Calculated properties

Crystal	Symmetry	Case	Method	Remark	Result
LaRhSi3	I4mm	neutral La vacancy, 25-atom cell	SCAN	-	average DOS within approximately ±0.4 eV of the Fermi level 0.325 states/eV per atom
MoMn2B4	Immm	neutral B vacancy (9-fold site), 35-atom cell	GGA-PBEsol	-	average DOS within approximately ±0.4 eV of the Fermi level 0.463 states/eV per atom; near-E<sub>F</sub> spin polarization -4.07 %; total magnetization of the cell 17.81 μB; max. atomic spin moment m<sub>s</sub> 2.134 μB
Hf<sub>2</sub>TiSi<sub>2</sub>	P4/mbm	-	HISS	-	average DOS within approximately ±0.4 eV of the Fermi level 0.521 states/eV per atom
YZrB<sub>4</sub>	P6/mmm	Zr<sub>Y</sub><sup>×</sup>, supercell of 24 atoms	GGA-PBEsol	-	average DOS within approximately ±0.4 eV of the Fermi level 0.189 states/eV per atom
Ta<sub>8</sub>Zn	I4/mmm	O<sub>i</sub><sup>×</sup>, supercell of 27 atoms	r²SCAN	-	average DOS within approximately ±0.4 eV of the Fermi level 0.807 states/eV per atom
Ag8In2Sn	P-1	neutral In vacancy, 33-atom cell	r²SCAN	-	average DOS within approximately ±0.4 eV of the Fermi level 0.278 states/eV per atom
IrAl<sub>5</sub>	I4/mcm	Ir<sub>i</sub><sup>×</sup>, supercell of 48 atoms	rev-vdW-DF2	-	average DOS within approximately ±0.4 eV of the Fermi level 0.282 states/eV per atom
Ca<sub>2</sub>NiZn<sub>7</sub>	C222	Au<sub>Zn</sub> (site 2 of 5), sublattice concentration 1/21	r²SCAN	doubtful	average DOS within approximately ±0.4 eV of the Fermi level 0.443 states/eV per atom